DFT results

Task: estimate the r2SCAN result for tetragonal scandium magnesium manganese carbide Sc2MgMnC (P4/mmm).
Answer: zz component of the C electric-field-gradient tensor in its principal axis system -0.34 ×10²¹ V/m² and EFG asymmetry parameter η at the C site 0.00

Task: estimate the r2SCAN result for Mo2N (I41/amd).
Answer: zz component of the Mo electric-field-gradient tensor in its principal axis system -4.81 ×10²¹ V/m², EFG asymmetry parameter η at the Mo site 0.17, absolute value of eQV_zz/h at the molybdenum nucleus 2.56 MHz, max. NQR freq. (Mo) 0.763 MHz, zz component of the N electric-field-gradient tensor in its principal axis system 0.99 ×10²¹ V/m² and EFG asymmetry parameter η at the N site 0.00

Q: What does r2SCAN give for orthorhombic yttrium manganese aluminum sulfide YMnAlS4 (Imma)?
A: The zz component of the Y electric-field-gradient tensor in its principal axis system is 3.28 ×10²¹ V/m², the EFG asymmetry parameter η at the Y site is 0.10, the zz component of the Mn electric-field-gradient tensor in its principal axis system is 2.02 ×10²¹ V/m², the EFG asymmetry parameter η at the Mn site is 0.01, the absolute value of eQV_zz/h at the manganese nucleus is 16.1 MHz and the max. NQR freq. (Mn) is 4.83 MHz.

Task: estimate the r2SCAN result for Ca3Mg2Cu4 (C2/m).
Answer: zz component of the Mg electric-field-gradient tensor in its principal axis system 2.23 ×10²¹ V/m², EFG asymmetry parameter η at the Mg site 0.15, absolute value of eQV_zz/h at the magnesium nucleus 10.7 MHz and max. NQR freq. (Mg) 3.20 MHz

Q: What does r2SCAN+rVV10 give for C30H30CoN4O10 (P-1)?
A: The zz component of the Co electric-field-gradient tensor in its principal axis system is 9.85 ×10²¹ V/m², the EFG asymmetry parameter η at the Co site is 0.59, the absolute value of eQV_zz/h at the cobalt nucleus is 100 MHz and the max. NQR freq. (Co) is 20.6 MHz.

Task: estimate the r2SCAN result for tetragonal La-In-Sn compound La5In4Sn (P4/mmm).
Answer: zz component of the Sn electric-field-gradient tensor in its principal axis system 13.7 ×10²¹ V/m² and EFG asymmetry parameter η at the Sn site 0.00

Task: estimate the r2SCAN result for orthorhombic yttrium hafnium zirconium nitride YHf2ZrN4 (Imma).
Answer: zz component of the Y electric-field-gradient tensor in its principal axis system 2.01 ×10²¹ V/m², EFG asymmetry parameter η at the Y site 0.23, zz component of the Zr electric-field-gradient tensor in its principal axis system 0.93 ×10²¹ V/m², EFG asymmetry parameter η at the Zr site 0.56, absolute value of eQV_zz/h at the zirconium nucleus 3.94 MHz and max. NQR freq. (Zr) 1.12 MHz

Q: What does r2SCAN+rVV10 give for orthorhombic cesium potassium silver iodide CsK2AgI4 (Cmcm)?
A: The zz component of the Cs electric-field-gradient tensor in its principal axis system is 0.15 ×10²¹ V/m², the EFG asymmetry parameter η at the Cs site is 0.70, the absolute value of eQV_zz/h at the cesium nucleus is 0.012 MHz, the max. NQR freq. (Cs) is 0.003 MHz, the zz component of the K electric-field-gradient tensor in its principal axis system is 0.55 ×10²¹ V/m² and the EFG asymmetry parameter η at the K site is 0.09.

Task: estimate the r2SCAN result for orthorhombic Ca-Ag-Au compound Ca2Ag5Au4 (Fmmm).
Answer: zz component of the Ca electric-field-gradient tensor in its principal axis system 3.40 ×10²¹ V/m², EFG asymmetry parameter η at the Ca site 0.17, absolute value of eQV_zz/h at the calcium nucleus 3.35 MHz and max. NQR freq. (Ca) 0.716 MHz

Task: estimate the r2SCAN+U result for cubic rubidium sodium nickel fluoride Rb4NaNi3F12 (Im-3m).
Answer: zz component of the Rb electric-field-gradient tensor in its principal axis system 0.86 ×10²¹ V/m², EFG asymmetry parameter η at the Rb site 0.87, absolute value of eQV_zz/h at the rubidium nucleus 2.77 MHz, max. NQR freq. (Rb) 1.55 MHz, zz component of the Na electric-field-gradient tensor in its principal axis system 0.34 ×10²¹ V/m² and EFG asymmetry parameter η at the Na site 0.00

Task: estimate the r2SCAN result for orthorhombic Zr3NiIr2In2Al (Amm2).
Answer: zz component of the Ni electric-field-gradient tensor in its principal axis system 3.22 ×10²¹ V/m², EFG asymmetry parameter η at the Ni site 0.22, absolute value of eQV_zz/h at the nickel nucleus 12.6 MHz, max. NQR freq. (Ni) 6.37 MHz, zz component of the In electric-field-gradient tensor in its principal axis system 7.91 ×10²¹ V/m² and EFG asymmetry parameter η at the In site 0.50

Q: What does r2SCAN+U+rVV10 give for CsAgCo2Cl6 (C2/c)?
A: The zz component of the Co electric-field-gradient tensor in its principal axis system is 0.51 ×10²¹ V/m², the EFG asymmetry parameter η at the Co site is 0.77, the absolute value of eQV_zz/h at the cobalt nucleus is 5.14 MHz and the max. NQR freq. (Co) is 1.03 MHz.

Task: estimate the r2SCAN+U+rVV10 result for triclinic cesium lead chromium bromide CsPb2CrBr8 (P-1).
Answer: zz component of the Cs electric-field-gradient tensor in its principal axis system -3.50 ×10²¹ V/m², EFG asymmetry parameter η at the Cs site 0.86, absolute value of eQV_zz/h at the cesium nucleus 0.291 MHz, max. NQR freq. (Cs) 0.057 MHz, zz component of the Pb electric-field-gradient tensor in its principal axis system -10.7 ×10²¹ V/m² and EFG asymmetry parameter η at the Pb site 1

Q: What does r2SCAN+U give for triclinic KMnCl3·2H2O (P-1)?
A: The zz component of the K electric-field-gradient tensor in its principal axis system is 0.83 ×10²¹ V/m², the EFG asymmetry parameter η at the K site is 0.79, the absolute value of eQV_zz/h at the potassium nucleus is 1.22 MHz, the max. NQR freq. (K) is 0.668 MHz, the zz component of the Mn electric-field-gradient tensor in its principal axis system is -1.68 ×10²¹ V/m² and the EFG asymmetry parameter η at the Mn site is 0.34.

Q: What does r2SCAN+rVV10 give for C6H8AgBrN2 (P21/c)?
A: The zz component of the Ag electric-field-gradient tensor in its principal axis system is -12.2 ×10²¹ V/m², the EFG asymmetry parameter η at the Ag site is 0.76, the zz component of the Br electric-field-gradient tensor in its principal axis system is 13.9 ×10²¹ V/m², the EFG asymmetry parameter η at the Br site is 0.30, the absolute value of eQV_zz/h at the bromine nucleus is 104 MHz and the max. NQR freq. (Br) is 52.8 MHz.

Q: What does r2SCAN give for tetragonal Hf-Pd-Ga compound Hf3Pd12Ga (P4/mmm)?
A: The zz component of the Ga electric-field-gradient tensor in its principal axis system is 0.35 ×10²¹ V/m², the EFG asymmetry parameter η at the Ga site is 0.00, the absolute value of eQV_zz/h at the gallium nucleus is 1.45 MHz and the max. NQR freq. (Ga) is 0.727 MHz.

Q: What does r2SCAN+rVV10 give for trigonal RbKZn2AsP (P3m1)?
A: The zz component of the Rb electric-field-gradient tensor in its principal axis system is -6.15 ×10²¹ V/m², the EFG asymmetry parameter η at the Rb site is 0.00, the absolute value of eQV_zz/h at the rubidium nucleus is 19.9 MHz, the max. NQR freq. (Rb) is 9.93 MHz, the zz component of the K electric-field-gradient tensor in its principal axis system is -1.55 ×10²¹ V/m² and the EFG asymmetry parameter η at the K site is 0.00.

Task: estimate the r2SCAN result for tetragonal V-Ni-Sn compound VNi6Sn (P4/mmm).
Answer: zz component of the V electric-field-gradient tensor in its principal axis system 0.34 ×10²¹ V/m², EFG asymmetry parameter η at the V site 0.00, absolute value of eQV_zz/h at the vanadium nucleus 0.421 MHz, max. NQR freq. (V) 0.090 MHz, zz component of the Sn electric-field-gradient tensor in its principal axis system 1.66 ×10²¹ V/m² and EFG asymmetry parameter η at the Sn site 0.00

Task: estimate the r2SCAN result for tetragonal calcium iron nickel phosphide Ca2FeNi3P4 (P-4m2).
Answer: zz component of the Ca electric-field-gradient tensor in its principal axis system 0.44 ×10²¹ V/m², EFG asymmetry parameter η at the Ca site 0.12, absolute value of eQV_zz/h at the calcium nucleus 0.433 MHz, max. NQR freq. (Ca) 0.093 MHz, zz component of the Fe electric-field-gradient tensor in its principal axis system -0.10 ×10²¹ V/m² and EFG asymmetry parameter η at the Fe site 0.00

Task: estimate the r2SCAN result for orthorhombic Ba-Ag-Zn compound BaAgZn2 (Cmcm).
Answer: zz component of the Zn electric-field-gradient tensor in its principal axis system 3.94 ×10²¹ V/m², EFG asymmetry parameter η at the Zn site 0.27, absolute value of eQV_zz/h at the zinc nucleus 11.6 MHz and max. NQR freq. (Zn) 3.44 MHz

Task: estimate the r2SCAN result for HfTaB4 (P6/mmm).
Answer: zz component of the Hf electric-field-gradient tensor in its principal axis system 12.3 ×10²¹ V/m², EFG asymmetry parameter η at the Hf site 0.00, absolute value of eQV_zz/h at the hafnium nucleus 999 MHz, max. NQR freq. (Hf) 214 MHz, zz component of the Ta electric-field-gradient tensor in its principal axis system 5.03 ×10²¹ V/m² and EFG asymmetry parameter η at the Ta site 0.00

Q: What does r2SCAN+rVV10 give for monoclinic potassium lead copper chloride KPbCuCl4 (P21/m)?
A: The zz component of the K electric-field-gradient tensor in its principal axis system is -1.07 ×10²¹ V/m², the EFG asymmetry parameter η at the K site is 0.20, the absolute value of eQV_zz/h at the potassium nucleus is 1.56 MHz, the max. NQR freq. (K) is 0.786 MHz, the zz component of the Pb electric-field-gradient tensor in its principal axis system is 16.6 ×10²¹ V/m² and the EFG asymmetry parameter η at the Pb site is 0.39.

Task: estimate the r2SCAN result for monoclinic scandium platinum silicide ScPt2Si3 (C2/m).
Answer: zz component of the Sc electric-field-gradient tensor in its principal axis system 3.61 ×10²¹ V/m², EFG asymmetry parameter η at the Sc site 0.55, absolute value of eQV_zz/h at the scandium nucleus 19.2 MHz and max. NQR freq. (Sc) 3.98 MHz

Task: estimate the r2SCAN result for cubic La-Rh-Bi compound La4Rh7Bi6 (Im-3m).
Answer: zz component of the La electric-field-gradient tensor in its principal axis system 17.2 ×10²¹ V/m², EFG asymmetry parameter η at the La site 0.00, absolute value of eQV_zz/h at the lanthanum nucleus 85.4 MHz, max. NQR freq. (La) 18.3 MHz, zz component of the Bi electric-field-gradient tensor in its principal axis system 28.0 ×10²¹ V/m² and EFG asymmetry parameter η at the Bi site 0.00